With RPBE on rescaled PBEsol geometries, we obtain for the solute Au on the (111) surface of nickel (Fm-3m) (unreconstructed vicinal (557), A-type steps, 12.0 Å terraces, Au substituting for a mid-terrace surface Ni atom, one per 7.3 Å of step length) a local magnetic moment on Au of 0.0 μB.